CsMoF4 (P21/c) by r2SCAN meta-GGA → incompressibility 32 GPa
BaK₂S₂ (P-3m1, no. 164) by r²SCAN with the gap of HSE06, with independent particles → film k at 193 nm 0.74, film refractive index at 193 nm 2.11
AlCa₃O(211) slab (Pm-3m, no. 221) by r2SCAN meta-GGA → E_surf 0.91 J/m^2
CsIn2SbAs (I4mm) by r2SCAN meta-GGA → formation energy from the elements -0.43 eV per atom
Bi₄In₃Ni₇Zr₆Y (R3, no. 146), temperature: 300 by Boltzmann equation in PET-MAD, on a structure that the potential relaxed and DFT didn't → fraction of the scattering of heat-carrying phonons arising from four-phonon (4ph) processes at 300 K in a Boltzmann transport calculation with a machine learning interatomic potential (MLIP) 3.2 %, phonon mean free path at 50% cumulative lattice thermal conductivity at 300 K (BTE, machine-learning potential) 72.7 nm, a-axis lattice thermal conductivity at 300 K (BTE, machine-learned potential) 5.25 W/(m·K), BTE-calculated LTC along the b axis at 300 K using a machine-learning force field (MLFF) 5.25 W/(m·K), lattice thermal conductivity κ_L in the c direction at 300 K from the phonon BTE with a machine learning interatomic potential 5.52 W/(m·K)
Y₂SbTe₃ (P-4m2, no. 115), spin-orbit: if heavy by the bands' velocities (r²SCAN, with PBEsol's spin-orbit correction) → r2SCAN plasma energy including any spin-orbit correction 4.78 eV
Be5Se4S (P3m1) by r²SCAN+rVV10 → incompressibility 84 GPa
fluorite TiO₂(331) slab by r2SCAN meta-GGA (remark: perhaps lowered by a distortion) → E_surf 0.68 J/m^2; vs observed: TiO2 (rutile, P42/mnm): mean surface energy 2.2 J/m² (calorimetry)